Calculated properties

| formula | symmetry | system | functional | remark | energy of formation [eV/atom] | experiment |
|---|---|---|---|---|---|---|
| MgZnAsI | P3m1, no. 156 | - | PBE+D3 | - | -0.47 | - |
| Ni$_2$GeSi | Pmn2$_1$, no. 31 | - | PET-OMat-S (machine-learned potential) | - | -0.38 | - |
| Hf$_3$SiO$_4$ | Imm2, no. 44 | - | DFT-LDA | doubtful: it includes the strain energy of another functional's geometry | -2.38 | - |
| AlGa$_5$P$_6$ (aluminum gallium phosphide) | Cm, no. 8 | - | SevenNet-l3i5 (machine-learned potential) | - | -0.46 | - |
| MgZn$_4$O$_5$ (magnesium zinc oxide) | Cm, no. 8 | - | AM05 | doubtful: it includes the strain energy of another functional's geometry | -1.64 | - |
| Lu-Ti-Nb-Al compound LuTiNbAl | Pmm2, no. 25 | - | PET-MAD-S 1.6 (machine-learned potential) | - | -0.04 | - |
| Hf-Zn compound Hf$_3$Zn | Pmm2, no. 25 | - | revTPSS | doubtful: it includes the strain energy of another functional's geometry | 0.03 | - |
| L10 NiFe | P4/mmm, no. 123 | Cmmm starting structure | PET-OMat-S (machine-learned potential) | - | -0.06 | - |
| WSTe | P$\bar{3}$m1, no. 164 | - | PBE+D3(BJ) | - | -0.44 | - |
| NaLaPb$_2$O$_6$ (sodium lanthanum lead oxide) | Amm2, no. 38 | - | GGA-PBE | doubtful: it includes the strain energy of another functional's geometry | -1.52 | - |
| PbCdTe2 | P4/mmm | - | rVV10 | - | -0.30 | - |
| Si3GeO8 | C2 | - | optB88-vdW | - | -2.57 | - |
| rock-salt CdS | Fm-3m | - | r2SCAN+rVV10 | - | -0.77 | CdS (α, wurtzite, P63mc): formation enthalpy = -34.5 kcal/mol (298 K) |
| Al$_6$N$_5$P | P3m1, no. 156 | - | SevenNet-0 (machine-learned potential) | - | -1.18 | - |
| InGaSe2 | I222 | - | GGA-PBEsol | - | -0.41 | - |
| TaNb$_2$P$_3$ (tantalum niobium phosphide) | C2, no. 5 | - | PET-OMAD-S (machine-learned potential) | - | -1.08 | - |
| Pt-Rh-Cu compound PtRhCu$_2$ | R3m, no. 160 | - | GGA-PBEsol | - | 0.01 | - |
| FeSe (iron monoselenide) | P6$_3$/mmc, no. 194 | - | r2SCAN+rVV10 | doubtful: it includes the strain energy of another functional's geometry | -0.10 | formation enthalpy = -75 kJ/mol, or -0.39 eV/atom (NiAs type, 298 K) |
| Pb$_2$HfZrO$_6$ (lead hafnium zirconium oxide) | P4/mmm, no. 123 | - | GGA-PBE | doubtful: it includes the strain energy of another functional's geometry | -2.50 | - |
| Zr$_2$S$_3$Se | P3m1, no. 156 | - | r²SCAN | doubtful: it includes the strain energy of another functional's geometry | -1.75 | - |
| BaSrZrPbO$_6$ | Pmmm, no. 47 | - | SevenNet-0 (machine-learned potential) | - | -2.47 | - |
| Sn$_2$RuTaO$_6$ (tin ruthenium tantalum oxide) | Pmm2, no. 25 | - | AM05 | - | -1.61 | - |
| In$_2$GaP$_2$Sb | P3m1, no. 156 | - | r2SCAN+D3(BJ) | doubtful: it includes the strain energy of another functional's geometry | -0.32 | - |
| LaBiIn$_2$O$_6$ (lanthanum bismuth indium oxide) | P$\bar{3}$m1, no. 164 | - | GGA-PBEsol | - | -2.01 | - |